Computed values

GaNbO4 (I-4) | r2SCAN (remark: doubtful) | hole eff. mass (directional harmonic avg.) 3.858 m0
ordered Hg0.5Zn0.5Te (P-4m2), biaxially strained by -3% in the (001) plane | PBEsol | E_strain 9.561 meV/atom | ⟨σ_∥⟩ (tension positive) -1.657 GPa
In2Ga2AsP3 (C2) | r2SCAN+D3(BJ) | volume 23.1 Å³/atom
SrTiPd2Al (I-4m2) | LAK | ΔH_f -0.49 eV per atom
corundum-type V2O3 (R-3c), -3.6% biaxial strain in the (10-10) plane | r2SCAN (remark: without LO-TO splitting) | highest optical phonon frequency at Γ 611 1/cm
InGaAl3Sb5 (Imm2) | r2SCAN | ρ_calc 4.772 g/cm³ | average nearest-neighbor distance 2.690 Å | a-axis lattice constant 4.421 Å | b lattice parameter 4.421 Å | unit-cell parameter c 31.13 Å | average Sb-site bond length (4 nearest neighbors) 2.704 Å
Si9Ge3N16 (P1) | r2SCAN | ΔH_f -1.00 eV per atom
CsKClI (R3m) | HSE06 | calculated band gap 4.83 eV